At the ωB97M-V//ωB97X-D3(BJ) level, the gas-phase dissociative electron attachment e⁻ + VMe → V + CH3⁻ (remark: not checked against measurements; a ground state's spin is unsure) shows a thermochemical threshold at 0 K of 2.17 eV.
According to r2SCAN on HSE06 geometries, B on Si's site next to a vacancy of N in β-Si3N4 (P63/m) (charge +1, spin 1/2, on the N site with 3 Si at a mean 1.73 Å, about Cs symmetry, nucleus: N with 3 Si at 1.69 to 1.75 Å, 1.69 Å from the atom with the most spin) (remark: this charge is never the stable one) has a quadrupolar coupling constant C$_{Q}$ for nitrogen-14 of -2.00 MHz and an integrated spin magnetization in the atom's Voronoi volume of 0.081 electrons.
According to scalar-relativistic r2SCAN, an isolated Si⁰–Bi⁰ atom pair (for the lowest-energy unrestricted determinant found) has an excess of α over β electrons at an interatomic distance of 1.2 Å of 1, an excess of α over β electrons at an interatomic distance of 1.3 Å of 1, an excess of α over β electrons at an interatomic distance of 1.4 Å of 1, an excess of α over β electrons at an interatomic distance of 1.5 Å of 1, an excess of α over β electrons at an interatomic distance of 1.6 Å of 1 and an excess of α over β electrons at an interatomic distance of 1.8 Å of 1.
At the r2SCAN+rVV10 level, bulk bcc Fe (unstrained) (remark: not checked against measurements) shows a lattice constant a of 2.857 Å.